Calculated properties

Task: estimate the r2SCAN meta-GGA result for a Ru atom occupying a Pd lattice site (Ru_Pd) (site 2 of 2) in D022 NbPd3 (1/27 substitution).
Answer: substitution energy 0.68 eV

Task: estimate the r2SCAN meta-GGA result for the (100) surface of Zn3SSeTe [Imm2] (6.0 Å thin film).
Answer: ionization energy 5.49 eV